First-principles data

hybrid DFT (HSE06) gives the point defect $\mathrm{P_{As}}^{×}$ (site 2 of 3) in As3 In6 N2 P1 (P1, #1) (24 atoms per supercell, pure elements as reference) (remark: doubtful: it includes the strain energy of another functional's geometry) a defect formation enthalpy ΔH$_{f}$ of 0.06 eV.
PET-OMAD-S (machine-learned potential) predicts that a neutral Mo-on-Ru antisite (next to 3 Mo, 8 Ru and 1 W) in WMoRu6 (P-3m1) (48-atom cell, from the pure elements) has a defect formation enthalpy ΔH$_{f}$ of 0.53 eV.
DFT (r2SCAN) predicts that the point defect $\mathrm{V_{Ga}}^{×}$ (site 5 of 5) in As3 Ga5 In1 P3 (P3m1, #156) (36 atoms per supercell, pure elements as reference) (remark: doubtful) has a defect formation enthalpy ΔH$_{f}$ of 3.78 eV.
DFT-PBEsol predicts that the point defect $\mathrm{V_{Al}}^{×}$ (site 3 of 4) in Al9 Cu1 Mo2 (P312, #149) (36 atoms per supercell, pure elements as reference) has a defect formation enthalpy ΔH$_{f}$ of 2.02 eV.
r²SCAN-L predicts that the point defect $\mathrm{V_{S}}^{×}$ (site 2 of 2) in Cd5 S3 Se2 (Immm, #71) (30 atoms per supercell, pure elements as reference) (remark: doubtful: it includes the strain energy of another functional's geometry) has a defect formation enthalpy ΔH$_{f}$ of 2.63 eV.
hybrid DFT (HSE06) gives the point defect $\mathrm{Mo_{Ru}}^{×}$ (8-fold site) in Al1 Cu1 Mo2 Ru4 (R-3m, #166) (32 atoms per supercell, pure elements as reference) (remark: doubtful: it includes the strain energy of another functional's geometry) a defect formation enthalpy ΔH$_{f}$ of 1.12 eV.
DFT-PBEsol gives a neutral Cu vacancy (next to 1 Au, 1 Cu and 6 Sn) in AuCuSn2 (P-3m1) (36-atom cell, from the pure elements) a defect formation enthalpy ΔH$_{f}$ of 0.37 eV.
DFT-PBEsol predicts that the point defect $\mathrm{V_{Ca}}^{×}$ in Au1 Ba2 Ca1 (P4/mmm, #123) (32 atoms per supercell, pure elements as reference) has a defect formation enthalpy ΔH$_{f}$ of 0.83 eV.
SevenNet-l3i5 (machine-learned potential) gives a neutral Ta vacancy (site 1 of 3) in Hf3Ta4NbC8 (P2/m) (32-atom cell, from the pure elements) a defect formation enthalpy ΔH$_{f}$ of 5.74 eV.
PET-MAD-S 1.6 (machine-learned potential) predicts that the point defect $\mathrm{V_{Ag}}^{×}$ (site 1 of 2) in Ag2 Si1 Te3 (P2$_{1}$/c, #14) (24 atoms per supercell, pure elements as reference) has a defect formation enthalpy ΔH$_{f}$ of 0.47 eV.
DFT (r2SCAN) predicts that the point defect $\mathrm{Bi_{Mg}}^{×}$ in Bi2 Mg1 (C2/m, #12) (36-atom simulation cell, Bi-rich chemical potentials) (remark: doubtful: the cells may differ in a second way, such as a distortion that only some of them made, so their differences needn't come from the stated change) has a defect formation enthalpy ΔH$_{f}$ of 0.78 eV.
hybrid DFT (HSE06) gives a neutral In interstitial in ScIn2AlN4 (Amm2) (32-atom cell, from the pure elements) (remark: doubtful: it includes the strain energy of another functional's geometry) a defect formation enthalpy ΔH$_{f}$ of 5.68 eV.
PET-OMat-S (machine-learned potential) predicts that a neutral In-on-As antisite (site 3 of 3) in InGaAsSb (Pmm2) (24-atom cell, from the pure elements) has a defect formation enthalpy ΔH$_{f}$ of 1.55 eV.
vdW-DF2 predicts that the point defect $\mathrm{V_{O}}^{×}$ (site 2 of 6) in Al6 Hf1 O12 Sr1 (C2, #5) (40 atoms per supercell, pure elements as reference) (remark: doubtful: it includes the strain energy of another functional's geometry) has a defect formation enthalpy ΔH$_{f}$ of 6.50 eV.
SevenNet-0 (machine-learned potential) gives the point defect $\mathrm{V_{Se}}^{×}$ (4-fold site) in La2 Se3 (P2$_{1}$/m, #11) (30-atom simulation cell, Se-rich chemical potentials) a defect formation enthalpy ΔH$_{f}$ of 2.30 eV.
MACE-MPA-0+D3(BJ) (machine-learned potential) predicts that the point defect $\mathrm{Hf_{Ti}}^{×}$ (site 2 of 2) in Hf1 O8 Ti3 (C222, #21) (36 atoms per supercell, pure elements as reference) has a defect formation enthalpy ΔH$_{f}$ of -1.38 eV.
rMS-RPBEl gives the point defect $\mathrm{Sc_{Ir}}^{×}$ (site 1 of 3) in Ge3 Ir4 Sc1 Sr2 (P-4m2, #115) (30 atoms per supercell, pure elements as reference) (remark: doubtful: it includes the strain energy of another functional's geometry) a defect formation enthalpy ΔH$_{f}$ of 0.61 eV.
DFT-PBEsol gives the point defect $\mathrm{V_{W}}^{×}$ (site 2 of 2) in C3 Nb3 Ta1 W2 (P3m1, #156) (36 atoms per supercell, pure elements as reference) a defect formation enthalpy ΔH$_{f}$ of 3.93 eV.
DFT (r2SCAN) gives a neutral P vacancy in Ti4P3 (I-43d) (28-atom cell, P-rich) a defect formation enthalpy ΔH$_{f}$ of 2.96 eV.
PET-OMat-S (machine-learned potential) gives the point defect $\mathrm{V_{Br}}^{×}$ in Br4 Cu1 Ga1 (I-4, #82) (30 atoms per supercell, pure elements as reference) a defect formation enthalpy ΔH$_{f}$ of 2.51 eV.
PET-OMat-S (machine-learned potential) predicts that the point defect $\mathrm{V_{Ru}}^{×}$ in Mo2 Ni1 Ru1 Si2 (R3m, #160) (24 atoms per supercell, pure elements as reference) has a defect formation enthalpy ΔH$_{f}$ of 1.62 eV.
PET-OMat-S (machine-learned potential) gives a neutral P vacancy (next to 3 Al and 1 Ga) in GaAl7P8 (P-42m) (64-atom cell, from the pure elements) a defect formation enthalpy ΔH$_{f}$ of 3.63 eV.
optPBE-vdW predicts that the point defect $\mathrm{Pd_{Au}}^{×}$ in Au1 Pd2 Sn1 (P4/mmm, #123) (32 atoms per supercell, pure elements as reference) (remark: doubtful: it includes the strain energy of another functional's geometry) has a defect formation enthalpy ΔH$_{f}$ of -0.81 eV.
BEEF-vdW gives the point defect $\mathrm{V_{S}}^{×}$ (3-fold site) in Rh3 S8 (R-3, #148) (33-atom simulation cell, Rh-rich chemical potentials) (remark: doubtful: it includes the strain energy of another functional's geometry) a defect formation enthalpy ΔH$_{f}$ of 0.84 eV.